r2SCAN predicts that CaTa2O6 (Pnma) has an axial strain εa (%) at a volume strain of 1% of 0.30, a percent change in lattice parameter b per 1% change in volume of 0.27 and an axial strain εc (%) at a volume strain of 1% of 0.43.
r2SCAN+rVV10 predicts that Na3YBr6 (P2_1/c) has a gravimetric heat capacity at constant volume (298 K) of 0.380 J/g·K.
r2SCAN gives SrPd3Ag2 (P6/mmm) a maximum phonon energy of 30 meV.
r2SCAN + SOC gives AuSeO3 (P-1) (remark: The undoped crystal's own electrons and holes change the coefficient by 10 μV/K or more up to 10¹⁸ per cm³ at 900 K, and the second set's often at heavier doping and lower temperature too. Those values hang on the gap, and on giving electrons and holes the same relaxation time. r2SCAN usually makes a gap too narrow. HSE06 gives these bands a gap of 2.17 eV) a Seebeck coefficient S (undoped, DOS scattering, 600 K) of -265 uV/K and a Seebeck coefficient S (undoped, DOS scattering, 900 K) of -133 uV/K.